Computed values

At the r2SCAN level, the (100) surface of NbGeAs [P4/nmm] (5.3 Å film) shows a density of states N(E) averaged over approximately E<sub>F</sub> ± 0.2 eV of 0.817 states/eV per atom. According to PBEsol, a (110)-oriented surface of tetragonal Fe<sub>2</sub>CoPt<sub>2</sub>Ni [P4mm] (5.6-Å-thick slab) has a density of states N(E) averaged over approximately E<sub>F</sub> ± 0.2 eV of 1.183 states/eV per atom and a max. atomic spin moment m<sub>s</sub> of 3.219 μ_B.